Calculated properties

r2SCAN predicts that oxygen replacing nitrogen paired with a nitrogen-on-boron antisite defect in h-boron nitride (space group #194) (at the measured lattice, charge +1, Cs symmetry, atom: the defect's O, with 2 B as neighbours) has a single-atom (Einstein) wavenumber (stiffest axis, with all other atoms held) of 920 cm-1, a single-atom (Einstein) wavenumber (middle axis, with all other atoms held) of 671 cm-1 and a single-atom (Einstein) wavenumber (softest axis, with all other atoms held) of 399 cm-1.
r2SCAN+rVV10 gives one H₂O molecule on free-standing monolayer 1H-MoS₂ with a hole of one ring (three Mo and three S columns) (at the penetration transition state) (remark: the gas bonds to the opening on its way, and may stay there; the molecule can also react with the sheet; within the noise) a harmonic wavenumber of the guest with the sheet held still (8th highest mode) of 99 cm-1.